formula  symmetry  method  result
monoclinic manganese rhodium arsenide Mn$_{3}$RhAs$_{4}$  P2/m  r2SCAN  Rh magnetic moment 0.34 μ_B
L10 GaFeNi$_{2}$  -  r2SCAN  Ni magnetic moment 0.60 μ_B; Fe magnetic moment 3.11 μ_B
orthorhombic yttrium zirconium ruthenium boride YZrRu$_{6}$B$_{4}$  Pmmm  r2SCAN  Zr magnetic moment 0.14 μ_B
monoclinic potassium actinium cadmium oxide K$_{3}$Ac$_{2}$CdO$_{6}$  C2/m  r2SCAN  Ac magnetic moment 0.03 μ_B